Simulation summary

formula & space group & system & functional & remark & result \\
\hline
SrIrIn3 & P21/m & - & r2SCAN meta-GGA & - & field gradient Vzz (Ir) 6.24 ×10²¹ V/m²; field gradient's asymmetry (Ir) 0.13 \\
neodymium chromate(V) (NdCrO4) & I4_1/amd & - & HSE06 hybrid DFT & 4f levels left out & theoretical least direct gap 2.21 eV \\
Nb2MoB6 & P6/mmm & - & r2SCAN meta-GGA & - & elastic constant (C33) 429 GPa \\
Ca5Pt2Ag2 & Cmce & - & r2SCAN meta-GGA & - & field gradient Vzz (Pt) -16.9 ×10²¹ V/m²; field gradient's asymmetry (Pt) 0.00; field gradient's asymmetry (Ag) 0.65 \\
ZnV0.25Al1.75O4 & I41/amd & random alloy & HSE06 hybrid DFT & - & theoretical band gap 3.30 eV \\
TiFeIr2 & P4/mmm & 193Ir Mössbauer spectrum & r2SCAN meta-GGA & - & quadrupole splitting (Ir) 2.66 mm/s; field gradient Vzz (Ir) 16.7 ×10²¹ V/m²; field gradient's asymmetry (Ir) 0.47 \\
Nb4Co5Sb5 & I-4 & - & GW (G0W0@r2SCAN) & - & theoretical least direct gap 1.43 eV; quasiparticle weight at valence top 0.70; quasiparticle weight at conduction bottom 0.70; theoretical band gap with spin-orbit coupling 1.24 eV; theoretical least direct gap with spin-orbit coupling 1.41 eV \\
YCr2MoO6 & R3 & - & r2SCAN meta-GGA & - & Curie temperature 154 K; mean field temperature 277 K; Curie Weiss temperature -278 K; magnon bandwidth 71 meV; spin wave stiffness 189 meV Å²; exchange stiffness 2.0 pJ/m \\
La4InGe & P2_1/m & - & r2SCAN meta-GGA & - & quadrupole coupling size (Ge) 25.0 MHz; highest NQR line (Ge) 4.11 MHz \\
MgMn3Te4 & P-4m2 & - & r2SCAN+rVV10 & - & rms displacement along one axis at 0 K (Mg) 0.064 Å; rms displacement along one axis at 0 K (Mn) 0.054 Å; rms displacement along one axis at 0 K (Te) 0.045 Å \\
Ni2CoSe4 & Cm & - & r2SCAN+SOC & - & orbital moments (spins along [1 0 0.98], Co) 0.005 μB; orbital moments (spins along c, Co) 0.002 μB \\
Cr3FeRh12 & P4/mmm & - & r2SCAN+SOC & - & orbital moments (spins along c, Fe) 0.059 μB; orbital moments (spins along a, Fe) 0.063 μB \\
Hf2Co2Sn & Cmmm & - & r2SCAN+SOC & - & orbital moments (spins along a, Hf) -0.011 μB; orbital moments (spins along c, Hf) -0.010 μB; orbital moments (spins along c, Co) 0.058 μB \\
WMo2Te4Se2 & P3m1 & - & r2SCAN+rVV10 and r2SCAN & - & hole polaron mass 1.2 m_e \\
SrNi2TeO6 & R3 & - & r2SCAN meta-GGA & - & Curie temperature 126 K; mean field temperature 222 K; Curie Weiss temperature -245 K; magnon bandwidth 60 meV \\
Ir2PtZn6 & P6/mmm & - & r2SCAN meta-GGA & - & field gradient Vzz (Ir) -28.3 ×10²¹ V/m²; field gradient's asymmetry (Ir) 0.00; quadrupole coupling size (Ir) 559 MHz; highest NQR line (Ir) 279 MHz; field gradient Vzz (Pt) -23.3 ×10²¹ V/m²; field gradient's asymmetry (Pt) 0.00 \\
Y2RhAuAl4 & Amm2 & 197Au Mössbauer spectrum & r2SCAN meta-GGA & - & quadrupole splitting (Au) 1.79 mm/s; field gradient Vzz (Au) 16.7 ×10²¹ V/m²; field gradient's asymmetry (Au) 0.21 \\
Na3Pa2NpN6 & C2/m & - & r2SCAN meta-GGA & - & electrons per atom (filled shells, Np 5f) 3.7; band centre from the valence band top (filled shells, Np 5f) -1.29 eV; electrons per atom (filled shells, N 2p) 3.9; band centre from the valence band top (filled shells, N 2p) -2.53 eV \\
lanthanum arsenate (LaAsO4) & I4_1/a & - & GW (G0W0@r2SCAN) & - & theoretical least direct gap 7.11 eV; theoretical band gap with spin-orbit coupling 7.11 eV; theoretical least direct gap with spin-orbit coupling 7.11 eV \\
Rb2TlIrCl6 & Pmmn & - & r2SCAN+rVV10 & - & field gradient Vzz (Ir) 0.40 ×10²¹ V/m²; field gradient's asymmetry (Ir) 0.05; quadrupole coupling size (Ir) 7.87 MHz; highest NQR line (Ir) 3.93 MHz \\
Ag(001)/rock salt-type ZrC(110) interface & - & - & r2SCAN+rVV10 & - & work of separation 2.03 J/m²; work of adhesion (at most twice the metal's surface energy) 2.03 J/m²; contact angle 56 degrees; spacing 1.55 Å \\
K2MnBr4Cl2 & C2/m & - & r2SCAN+SOC & - & orbital moments (spins along [1 0 0.79], Mn) 0.048 μB; orbital moments (spins along [1 0 0.79], Br) 0.016 μB; orbital moments (spins along [0.09 1 0.79], Mn) 0.018 μB; orbital moments (spins along [0.09 1 0.79], Br) 0.009 μB \\
Y3Fe7Co2 & R-3m & - & r2SCAN+SOC & - & magnetic anisotropy constant -0.095 MJ/m³; magnetic anisotropy energy -0.012 meV per magnetic atom \\
baddeleyite-type niobium oxynitride & - & - & r2SCAN with HSE06 band edges & - & p type limit above valence band 2.44 eV; n type limit below conduction band -0.47 eV \\
Y3AgAl & Cmcm & - & r2SCAN meta-GGA & - & field gradient Vzz (Ag) -1.16 ×10²¹ V/m²; field gradient's asymmetry (Ag) 0.43; field gradient Vzz (Al) -0.08 ×10²¹ V/m²; field gradient's asymmetry (Al) 0.13; quadrupole coupling size (Al) 0.300 MHz; highest NQR line (Al) 0.090 MHz \\
SrMnIrSi2 & I-4m2 & - & r2SCAN+SOC & - & orbital moments (spins along c, Mn) 0.052 μB; orbital moments (spins along c, Ir) 0.066 μB; orbital moments (spins along a, Mn) 0.058 μB; orbital moments (spins along a, Ir) 0.018 μB \\
Mg2CdO3 & P-3m1 & Fe-on-Mg substitution & r2SCAN with HSE06 band edges & - & transition level below conduction band (+1/0) 0.48 eV \\
Ni2AuGa2 & P4/mbm & - & r2SCAN meta-GGA & - & quadrupole coupling size (Au) 45.3 MHz; highest NQR line (Au) 22.7 MHz \\
Fe2Co4GaSi & R-3m & - & r2SCAN+SOC & - & magnetic anisotropy constant 0.016 MJ/m³; magnetic anisotropy energy 0.0014 meV per magnetic atom \\
Y3AuS & Pnma & 197Au Mössbauer spectrum & r2SCAN+rVV10 & - & quadrupole splitting (Au) -2.62 mm/s; field gradient Vzz (Au) -22.3 ×10²¹ V/m²; field gradient's asymmetry (Au) 0.82 \\
Cd3Se2S & Cc & - & r2SCAN+rVV10 & - & rms displacement along one axis at 298 K (Cd) 0.145 Å; rms displacement along one axis at 298 K (Se) 0.128 Å; rms displacement along one axis at 298 K (S) 0.124 Å \\
Sc3MnAl3Sn2 & P-62m & - & r2SCAN+SOC & - & orbital moments (spins along c, Mn) 0.010 μB; orbital moments (spins along a, Mn) 0.018 μB \\